{"formula": "Sc3Pt3CuGe2", "sg": "P-62m", "xc": "DFT (r2SCAN)", "real permittivity ε′ at 633 nm": 4.5, "optical dielectric constant (imaginary part, 633 nm)": 13}